Calculated properties

transition-state theory on optB88-vdW//r²SCAN+rVV10 run on clean Ru(0001) surface, reaction Hf(NMe2)4 → Hf(NMe2)3* + NMe2* (Hf(NMe2)4 = tetrakis(dimethylamido)hafnium) at a full inhibitor layer of 3-hexyne (bound by hexyne → C6H9* + ½ H2; 3.2 per nm²), less one molecule per cell,, 1.57 nm² cell, gas at 10 Pa (remark: not checked against measurements; from a constrained structure, not a true saddle; with estimated vibrations) finished: lg(k/s⁻¹) for the reaction starting from the adsorbed state, 250 °C = -11.7
ωB97X-D3(BJ) run on gaseous GeH⁻, triplet, anion of: germylidyne radical finished: internuclear separation R(Ge–H) = 1.623 Å
ωB97X-D3(BJ) run on gaseous Hf(OSi(CH3)(OSiH3)2)CpCl2 finished: dipole moment = 3.21 D
detailed balance with unit sticking on RPBE//rev-vdW-DF2 run on AlH(CH3)Cl/CoAl(110) with mixed Al/Co termination (remark: the same calculation in rev-vdW-DF2 missed its lab check on binding energies; some starts fell apart, so it may be short-lived) finished: common logarithm of the desorption rate coefficient k_des in s⁻¹ at 200 °C = -2.9, common logarithm of the desorption rate coefficient k_des in s⁻¹ at 300 °C = 0.5, common logarithm of the desorption rate coefficient k_des in s⁻¹ at 400 °C = 2.9
r²SCAN+rVV10 run on a-C:H with 36 at.% H (modeled as C96H54), reaction C=C + HF → C(F)-CH of one molecule with one C=C bond, at one 1.35 Å bond picked for a low transition state, with the attacked C bonded to 3 C, and the double bond's other C to 3 C at angles of 109° and 115° to the bond (remark: barely checked against measurements; the glass is a bond-switching model; probably about 0.2 eV too low, to judge by coupled cluster on molecules) finished: energy of the transition state with respect to the separated reactants (free molecule and glass) = 0.60 eV, barrier to reaction from the molecule's energetically most favourable state beside the bond = 1.04 eV
r²SCAN molecular dynamics run on H-Si(100)(2×1) with one Si-H bond on each dimer atom, one impact of a neutral 25 eV Ar atom, incident along the normal, on a line that passes 1.92 Å from Si 1.2 Å below the top and 0.14 Å from Si 2.5 Å below the top, slab at 0 K, depths below the host's highest atom, negative above it (remark: the slab is thin for this impact; one trajectory, not a mean) finished: depth of the projectile at t = 40.2 fs = 1.13 Å, depth of the projectile at t = 42.1 fs = 1.22 Å, depth of the projectile at t = 166.7 fs = 2.22 Å, depth of the projectile at t = 292.1 fs = 3.01 Å, depth of the projectile at t = 417.5 fs = 3.83 Å, depth of the projectile at t = 542.9 fs = 3.44 Å
RPBE//rev-vdW-DF2 run on fragmentation of surface-bound Mo(HCl)NCl2 into surface-bound MoNCl2 and HCl on the (001) face of beta-Mo2N terminated by molybdenum and nitrogen (remark: a bond is so stretched that an adsorbate may be little more than its pieces) finished: intrinsic activation energy of the surface step, from the adsorbed reactant = 0.00 eV
r²SCAN+SOC run on Hf2Cd [I4/mmm], r2SCAN structure finished: ρλ along the a axis at constant λ = 15.9 ×10⁻¹⁶ Ω m², ρ₀λ product along c (constant mean free path approximation) = 22.5 ×10⁻¹⁶ Ω m², ratio λ/⟨σ⟩ of mean free path to direction-averaged conductivity (constant λ) = 17.6 ×10⁻¹⁶ Ω m²
rev-vdW-DF2//r²SCAN+rVV10 run on native oxide of tungsten, modeled as amorphous WO3 with 4.1 OH per nm², reaction [C4H12NSi]H* + MoCl5 → [C4H12NSi]MoCl4* + HCl at a full inhibitor layer of bis(dimethylamino)dimethylsilane (bound by SiMe2(NMe2)2 + 2 H* → SiC4H13N* + C2H7N; 2.0 per nm²), 1.46 nm² cell (remark: not checked against measurements; a product has no bond to the surface, and might desorb; one patch of a glass that a learned potential made; other bonds change too; the reference layer relaxed to a lower form) finished: final-state energy with products adsorbed, relative to reactants at infinite separation = -1.07 eV, overall reaction energy, separated reactants to separated products = -0.62 eV
CCSD(T)//ωB97X-D3(BJ) run on gas-phase dissociative ionization e⁻ + Si(tBu)Cl2 → Si(tBu)Cl + Cl⁺ + 2 e⁻ (remark: not checked against measurements) finished: thermodynamic threshold (T = 0 K) = 16.28 eV
B2GP-PLYP-D3(BJ)//ωB97X-D3(BJ) run on gas-phase dissociation SnH3Et → SnH2Et + H (remark: not checked against measurements) finished: bond dissociation energy (BDE) at 0 K = 3.14 eV
r²SCAN+rVV10 run on SiO2 with an amorphous structure, reaction Si-O + HCl → Si-Cl + H-O of one molecule with one Si-O bond, at one 1.61 Å bond picked as typical, with the attacked Si bonded to 4 O, and the leaving O to 2 Si at an angle of 158° to the bond (remark: a learned potential made the glass; rough, as the saddle's unstable mode wasn't resolved) finished: zero-point vibrational energy (ZPVE) correction to the saddle-point energy relative to the free molecule and the gas-free glass = 0.12 eV